First-principles data

Li9P2N (R-3m), +3% (10-10) biaxial strain
functional: GLLB-SC
orientationally averaged effective hole mass (harmonic average): 1.083 m_0

3C-SiC (F-43m)
functional: DFT (PBE)
orientationally averaged effective hole mass (harmonic average): 0.492 m_0
measured: hole mass = 0.45 m_e (3C)

BeZn3S4 (P3m1), -2% (11-20) biaxial strain
functional: PBEsol+D3
orientationally averaged effective hole mass (harmonic average): 0.511 m_0

Pb3Zr2TiO9 (Pm)
functional: optB86b-vdW
orientationally averaged effective hole mass (harmonic average): 0.573 m_0